YI3 (R-3, No. 148) / HSE06+D3 / computed direct band gap: 4.078 eV
In2GaAs2Sb (Pmm2, No. 25), substitutional tin on the arsenic site (site 3 of 4), 1 of 8 replaced / HSE06 / computed energy separation between the highest filled and lowest empty states: 0.000 eV